Task: estimate the rev-vdW-DF2 result for C on S's site in free-standing monolayer WS2 (2H) under 2% biaxial tension (remark: a lower bound, as the guest's own compounds aren't counted; not checked against measurements).
Answer: formation energy when neutral (W-rich, with C from graphite) 2.41 eV and formation energy when neutral (S-rich, with C from graphite) 3.64 eV

Task: estimate the DFT-HSE06 result for interstitial Ti inside the layer in free-standing monolayer 2H-MoS2 (remark: the same atoms are lower as another defect; not checked against measurements).
Answer: formation energy when neutral (from hcp Ti) 3.43 eV

Q: What does rev-vdW-DF2 give for W on Se's site in free-standing monolayer WSe2 (2H) under 2% biaxial compression (remark: the same atoms are lower as another defect; not checked against measurements)?
A: The formation energy when neutral (from bcc W and solid Se) is 6.02 eV, the formation energy when neutral (W-rich) is 5.30 eV and the formation energy when neutral (Se-rich) is 7.47 eV.

Q: What does r2SCAN+rVV10 give for a vacancy of Te beside a vacancy of Te across the layer in free-standing monolayer 2H-MoTe2 (remark: not checked against measurements)?
A: The formation energy when neutral (from solid Te) is 4.29 eV, the formation energy when neutral (Mo-rich) is 3.62 eV and the formation energy when neutral (Te-rich) is 4.29 eV.

Task: estimate the DFT-HSE06 result for substrate-free 1L 2H-MoSe2 containing an intralayer N interstitial (remark: the same atoms are lower as another defect; not checked against measurements).
Answer: formation energy when neutral (from N2 gas) 3.37 eV

Task: estimate the r2SCAN+rVV10 result for the S adatom defect in free-standing monolayer h-BN (remark: not checked against measurements).
Answer: formation energy when neutral (from α-S) 2.30 eV

Task: estimate the rev-vdW-DF2 result for Si_Se point defect in suspended monolayer 1T-PtSe2 (remark: not checked against measurements).
Answer: formation energy when neutral (from diamond-structure Si and solid Se) 0.82 eV